Computed values

Task: estimate the CCSD(T)//ωB97X-D3(BJ) result for dissociative ionization of gas-phase ZrOBr by electron impact to give ZrO⁺ + Br + 2e⁻ (remark: not checked against measurements; some of this molecule's thresholds have a large triples correction).
Answer: thermochemical threshold energy at 0 K 10.96 eV

Task: estimate the r2SCAN+rVV10//rev-vdW-DF2 result for the reaction COOH* → CO2* + H* on Si-terminated MnP-type RhSi(011) (axes b < a < c) (remark: not checked against measurements).
Answer: reaction energy (each species adsorbed separately) -0.19 eV

Task: estimate the CCSD(T)//ωB97X-D3(BJ) result for the gas-phase dissociative electron attachment e⁻ + BH2(NHtBu) → BH(NHtBu) + H⁻ (remark: not checked against measurements).
Answer: thermochemical threshold energy at 0 K 3.76 eV

Task: estimate the optB88-vdW//r2SCAN+rVV10 result for the reaction CF3C2H4SH → C3H4F3S* + H* (by S-H scission) on amorphous Al2O3 with 7.2 OH per nm² (1.11 nm² cell) (remark: r2SCAN+rVV10 missed its lab check on barriers; a lower path may exist; one patch of a glass that a learned potential made; the slab has a lower form).
Answer: activation barrier (from the adsorbed state) 0.90 eV and transition-state energy (relative to the separated reactants) -0.16 eV

Q: What does rev-vdW-DF2//r2SCAN+rVV10 give for the removal of one surface atom as H2O(g) on hydroxylated β-Ga2O3(010) (5.8 terminal and 5.8 bridging OH/nm²) after adsorption of 2.9 HCl/nm² (periodic surface cell, 1.37 nm² in area) (remark: not checked against measurements; an upper bound)?
A: The removal energy (at the easiest site found, with any ligands taken from the surface) is 0.46 eV.

Task: estimate the DFT (r2SCAN) result for an O atom (bonded to 2 In and 1 Ga; 3.99 Å from the defect) at an O vacancy (charge +2; the missing O was bonded to 1 In and 3 Ga; nearest metals In at 2.0 Å, Ga at 2.2 Å, Ga at 2.4 Å, Ga at 2.8 Å and Ga at 3.3 Å) in amorphous In-Ga mixed oxide with a molar In-to-Ga ratio of 1:5 (remark: not checked against measurements; a learned potential made the glass; includes a lasting rearrangement of the glass; without the cell's charged background, about 0.2 eV higher per unit of positive charge; with the core hole its sign may differ).
Answer: initial-state O 1s binding-energy shift (relative to its element's mean in the defect-free film) 0.00 eV and initial-state O 1s binding-energy shift (relative to the same atom without the defect) 0.31 eV

Task: estimate the rev-vdW-DF2 result for the reaction Cu(acac)2* → Cu(acac)* + acac* on Al-terminated θ-CuAl2(001) precovered with 21.9 Cu per nm² (1.83 nm² cell, acac: acetylacetonate) (remark: the barrier may be far too high, as the path may not begin at the reactant's lowest pose; the surface itself rearranges; counts from the reactant's rearranged layer; the layer is metastable).
Answer: Cu-O distance in the transition state (breaking bond) 2.56 Å, magnitude of the transition state's imaginary frequency (rigid slab) 48 cm-1, net Bader charge on the adsorbate in the transition state -0.95 e and zero-point correction to the forward barrier 0.01 eV

Q: What does CCSD(T)//ωB97X-D3(BJ) give for the gas-phase electron-impact dissociative ionization RuF4 + e⁻ → F⁺ + RuF3 + 2e⁻ (remark: not checked against measurements)?
A: The thermochemical threshold energy at 0 K is 20.83 eV.

Q: What does rev-vdW-DF2//r2SCAN+rVV10 give for the reaction [C2H6N]* + MoCl5 → Cl* + [C2H6N]MoCl4* at a full inhibitor layer of (dimethylamino)trimethylsilane (bound by SiMe3(NMe2) → SiC3H9* + C2H6N*; 0.8 per nm²) on bare amorphous HfO2 (1.19 nm² cell) (remark: not checked against measurements; from a constrained structure, not a true saddle; one patch of a glass that a learned potential made; the true top may be higher)?
A: The transition-state energy (relative to the separated reactants) is -0.96 eV and the activation barrier (from the adsorbed state) is 1.73 eV.

Task: estimate the DFT (r2SCAN) result for an O atom (bonded to 2 Ga at 1.78 to 1.80 Å) in a-In–Ga–Zn–O with cation ratio In:Ga:Zn = 3:1:1 (quenched structure 3, no defects) (remark: such values missed their lab check; a learned potential made the glass; the sign means little, as η is near 1).
Answer: quadrupole coupling C_Q of ¹⁷O -5.12 MHz and field-gradient asymmetry η 1

Task: estimate the ωB97M-V/SMD//B3LYP-D4 result for the aqueous cleavage of the B-O bond of [B(OH)F2-OSiH3]⁻ (a cluster model of borosilicate glass) by water (helped by H3PO4) (1 M etchant, +3 explicit H2O, dissociative route) (remark: this method missed its lab check).
Answer: Gibbs energy barrier at 25 °C (largest rise from the reactants or any minimum reached first) 69.3 kJ/mol, log10 of the Eyring rate per bond in s⁻¹ (25 °C, 1 mol/L of etchant) 0.7 and log10 of the second-order Eyring rate constant per bond in L mol⁻¹ s⁻¹ (25 °C, dilute limit) 0.7

Task: estimate the DFT (r2SCAN) result for an In atom (with a share of the trapped electrons; neighbours O at 2.08, 2.14 and 2.16 Å; nearest metal In at 2.73 Å; 2.53 Å from the defect) at interstitial H (charge -1; as a hydroxyl; nearest metals Ga at 2.3 Å, In at 2.5 Å, In at 2.8 Å, In at 3.1 Å and In at 3.4 Å) in amorphous In-Ga mixed oxide with a molar In-to-Ga ratio of 1:1 (remark: a learned potential made the glass; metals trap two of the electrons, and in HSE06 such forms are almost never as stable as charge +1; includes a lasting rearrangement of the glass).
Answer: gain of s electrons in the atom's sphere (relative to the same atom without the defect) 0.19

Task: estimate the scalar-relativistic r2SCAN result for the fluorine–rhodium neutral-atom pair in isolation (most stable electronic state found).
Answer: highest occupied orbital energy (1.1 Å apart) -4.57 eV, highest occupied orbital energy (1.2 Å apart) -4.71 eV, highest occupied orbital energy (1.3 Å apart) -4.84 eV, highest occupied orbital energy (1.4 Å apart) -4.93 eV, highest occupied orbital energy (1.5 Å apart) -4.57 eV and highest occupied orbital energy (1.6 Å apart) -4.89 eV

Q: What does rev-vdW-DF2 give for the elementary step SiCl2F* → SiCl2* + F* on the Ru/Si-terminated (110) surface of RuSi in the CsCl structure type (remark: this method missed its lab check)?
A: The activation barrier from the adsorbed reactant is 1.10 eV.

Q: What does r2SCAN ΔSCF on HSE06 geometries give for a Zr atom (bonded to 6 O at 1.95 to 2.21 Å; 0.1 Å into the amorphous ZrO2 from the interface) in a stack of amorphous ZrO2 on amorphous SiO2 (remark: atoms' shifts narrowly missed their lab check; one small model of the interface)?
A: The core-level Zr 3d binding-energy shift (relative to the mean line inside the amorphous ZrO2) is 0.08 eV.

Q: What does HSE06 (partly with r2SCAN force constants) + T-matrix and Boltzmann transport give for the As(Ga) defect in rhombohedral GaInZnO4 (R3m, rhombohedral) (ordered host, 1×10²⁰ defects per cm³ in charge state +2, excluding free-carrier scattering) (remark: the same calculation in r2SCAN missed its lab check on dopants that give free carriers; the defect's scattering is probably a little low; the real, disordered material conducts heat much less well)?
A: The lattice thermal conductivity at 300 K (perpendicular to c) is 24.8 W/(m K) and the lattice thermal conductivity at 300 K (along c) is 18.5 W/(m K).

Q: What does r2SCAN-D4//ωB97X-D3(BJ) give for the gas-phase dissociative electron attachment e⁻ + Si(vinyl)F → SiF + C2H3⁻ (remark: not checked against measurements)?
A: The thermochemical threshold energy at 0 K is 2.97 eV.

Task: estimate the PBE0-D3(BJ)//ωB97X-D3(BJ) result for gaseous RuH2⁺ (quartet, rearranged, cation of: ruthenium dihydride) (remark: the doublet is spin-contaminated, so the true gap may differ much).
Answer: electronic energy of the doublet relative to the quartet 0.60 eV

Q: What does hybrid DFT (HSE06) give for the N(O)-V(O) associate in ZnO (charge 0, spin 1/2, about Cs symmetry, nucleus: N with 4 Zn at 1.87 to 1.96 Å, part of the defect, 4.55 Å from the atom with the most spin) (remark: this charge is never the stable one)?
A: The principal ¹⁴N hyperfine value (smallest in size) is 6.29 MHz, the principal ¹⁴N hyperfine value (middle in size) is 6.30 MHz, the principal ¹⁴N hyperfine value (largest in size) is 17.0 MHz and the core-polarization part of the isotropic ¹⁴N hyperfine coupling is -3.65 MHz.

Task: estimate the RPBE//r2SCAN+rVV10 result for the reaction C5HF6O2* + H2 → Hhfac + H* at a full inhibitor layer of hexafluoroacetylacetone (enol) (bound by Hhfac → C5HO2F6* + ½ H2; 2.6 per nm²) on bare Mo(110) (1.54 nm² cell) (remark: r2SCAN+rVV10 missed its lab check on layers' densities and losses).
Answer: activation barrier (from the adsorbed state) 1.23 eV, transition-state energy (relative to the separated reactants) 1.24 eV, largest barrier from a minimum on the path itself 2.12 eV, reaction energy (from the separated reactants to the adsorbed products) 0.31 eV, reaction energy (from the separated reactants to the separated products) -0.29 eV and desorption energy of the gaseous product -0.59 eV

Q: What does LDA on r2SCAN+rVV10 geometries give for a polar Pca2_1 HfO2(001) slab between the (111) faces of two rhodium electrodes shorted together (8 cation layers thick, fcc Rh strained to match the film, abrupt interfaces, single domain, polarization referenced to cubic fluorite) (remark: the same calculation in HSE06 missed its lab check; the electrode is strained by up to 5.8%)?
A: The electron barrier (interface that the polarization points away from) is 2.17 eV, the electron barrier (interface that the polarization points toward) is 2.53 eV, the hole barrier (interface that the polarization points away from) is 2.17 eV and the hole barrier (interface that the polarization points toward) is 1.81 eV.

Task: estimate the RPBE//rev-vdW-DF2 result for the elementary step Me-amd_ads + CH3CH2OH_ads → HMe-amd_ads + CH3CH2O_ads on the (111) facet of Ni (HMe-amd: N,N'-dimethylacetamidine, Me-amd: N,N'-dimethylacetamidinate).
Answer: activation barrier from the separately adsorbed reactants 0.68 eV

Task: estimate the CCSD(T)//PBE0-D3(BJ) result for the gas-phase reaction PdCp(allyl) → PdCp + allyl (remark: not checked against measurements; a structure keeps a stray imaginary mode; the program warned about an electronic state).
Answer: bond dissociation enthalpy at 298 K 330.4 kJ/mol

Task: estimate the r2SCAN+rVV10 result for the etch step *OH + *OH → *O + H2O(g) (H2O forming from OH and a neighbouring OH; once the site has reacted with 2 HCl) on clean (100) surface of NiO (periodic surface cell, 1.38 nm² in area) (remark: not checked against measurements; no Hubbard U; the initial surface may have a lower form).
Answer: reaction energy (to the separated products) 1.23 eV and reaction energy (to the adsorbed products, before desorption) 1.19 eV

Task: estimate the transition-state theory on rev-vdW-DF2//r2SCAN+rVV10 (no better than guessing on published processes) result for the initial uptake of tricarbonyl(trimethylenemethane)ruthenium with no inhibitor on Si0.5Ge0.5(100)-(2×1), with one H on each dimer atom versus amorphous SiO2 with 4.1 OH per nm² (precursor supplied at 10 Pa) (remark: this method missed its lab check on sticking probabilities; first steps on ideal surfaces, not a film's selectivity; one patch of a glass that a learned potential made; the limits are for a further step that takes 1 s or no time; the reference surface relaxed to a lower form; the slab has a lower form; this approach missed its lab check on selectivity; uptake on H-terminated SiGe is rough).
Answer: lower limit of log10 of the uptake rate on H-terminated SiGe over that on SiO2 (250 °C) -7.1, lower limit of log10 of the uptake rate on H-terminated SiGe over that on SiO2 (350 °C) -5.8, upper limit of log10 of the uptake rate on H-terminated SiGe over that on SiO2 (250 °C) -4.7 and upper limit of log10 of the uptake rate on H-terminated SiGe over that on SiO2 (350 °C) -1.8

Q: What does rev-vdW-DF2 give for a single Sb-for-Ir substitution 0.8 Å under the terminating Si plane of IrSi(011) (b < a < c setting, Sb relaxes off-site) (remark: metastable, as the impurity lies lower away from the site)?
A: The height of Sb above the clean surface's top atoms is 0.91 Å, the displacement of Sb from the lattice site is 1.92 Å, the distance from Sb to the nearest Ir is 2.63 Å, the distance from Sb to the nearest Si is 2.87 Å, the Bader charge of Sb is 0.36 e and the largest displacement of a host atom is 0.22 Å.

Task: estimate the r2SCAN+rVV10 result for wurtzite GaN with 4.17% Li and 8.33% Zr on the cation sublattice (fully relaxed Ga42Zr4Li2N48 supercell, one special quasi-random structure) (remark: not checked against measurements).
Answer: electromechanical coupling kt² 3.3 %

Q: What does optB88-vdW//rev-vdW-DF2 give for O3_ads on ruthenium (10-15) (remark: the same calculation in rev-vdW-DF2 missed its lab check; some starts fell apart, so it may be short-lived)?
A: The adsorption energy (negative if bound) is -4.08 eV and the formation energy (against H2O(g) and H2(g)) is 4.44 eV.

Task: estimate the r2SCAN-D4//PBE0-D3(BJ) result for the gas-phase reaction ZnMe2(NCMe) → ZnMe2 + MeCN (NCMe: acetonitrile) (remark: not checked against measurements; a ligand is only loosely held).
Answer: bond dissociation enthalpy at 298 K 14.9 kJ/mol

Q: What does HSE06//r2SCAN+rVV10 give for Si(111), with one Cl on each top Si atom (remark: a thin slab's edges, which may be those of its other face)?
A: The valence band maximum relative to the vacuum level is -6.24 eV and the conduction band minimum relative to the vacuum level is -4.64 eV.

Q: What does HSE06 on r2SCAN+rVV10 geometries give for a bilayer of α-In2Se3 (fourfold side up) on α-In2Se3 (fourfold side down) in AbBcA BaCcB stacking (at +2% biaxial strain, sites lettered from the bottom, anions in capitals) (remark: not checked against measurements)?
A: The mean electrostatic potential at the upper layer's atoms minus the lower's is 9.9 mV.

Task: estimate the B2GP-PLYP-D3(BJ)//ωB97X-D3(BJ) result for gaseous Ti(NMe2)2 (name: bis(dimethylamido)titanium) (remark: not checked against measurements).
Answer: vertical ionization energy 5.73 eV, adiabatic ionization energy 5.66 eV and vertical electron affinity 0.09 eV